DFT results

[r2SCAN+SOC] AuCu2AsTe4 (I-42m): electronic DOS in a window of about ±0.2 eV centered on the Fermi energy = 0.268 states/eV per atom